DFT results

Task: estimate the PBEsol result for the (110) surface of NbMnIrAl in F-43m (6.4 Å film).
Answer: average distance from each atom to its closest neighbor 2.569 angstrom, film thickness t from the outermost nuclear positions 4.557 angstrom and shortest interatomic distance 2.525 angstrom

Q: What does r2SCAN give for the (10-10) surface of TiNb2C (titanium niobium carbide) in P63/mmc, no. 194 (film 10.6 angstroms in thickness)?
A: The mean density of states in a window of roughly ±0.2 eV centred on E_F is 1.060 states/eV per atom.